DFT results

| formula | system | theory | remark | equilibrium defect charge state for E_F at the orthorhombic HfO2 VBM [e] | thermodynamically stable charge state at E_F = E_CBM of orthorhombic HfO2 [e] |
|---|---|---|---|---|---|
| interstitial O near the interface of orthorhombic HfO2(100) on amorphous SiO2 | 0.1 Å into the orthorhombic HfO2 from interface 1, bonded to 4 Hf at charge +1, bonded to 3 Hf at charge -2 | hybrid DFT (HSE06) | one site in one model; shallow levels aren't counted; the defect moves or rebonds away from this site; its depth differs with its charge | 1 | -2 |